Formula	Symmetry	Functional	Energy of mixing from GaP and GaAs in the F-43m structure [meV/atom]
Ga4As3P	P-43m	PET-MAD-S 1.6 (machine-learned potential)	7.113
Ga4AsP3	P-43m	PBEsol+D3	5.125